Within rev-vdW-DF2, a HfS₂ monolayer on a polar single-layer CuInP₂Se₆ substrate ((√3×√3)R30° on (1×1), polar layer strained to fit, with HfS₂ on its Cu-bearing face and its dipole pointing toward that face) (remark: not checked against measurements; rough, as the gap is nearly or fully closed) is found to have a VBM energy difference ΔE_VBM (HfS₂ minus polar layer) of -1.057 eV, a HfS₂ VBM vs. vacuum below the polar layer of -6.706 eV, a CB offset of HfS₂ measured from the polar layer's CB edge of -0.875 eV and a conduction band edge Ec of HfS₂ with respect to the vacuum level beneath the polar layer of -5.516 eV.